Au1 Ga2 Ir1 Sr1 in No. 129 | DFT-r2SCAN | Bader partial charge averaged over Sr sites 1.44 e | Bader partial charge averaged over Ir sites -1.42 e | Bader partial charge averaged over Au sites -0.84 e | Bader partial charge averaged over Ga sites 0.41 e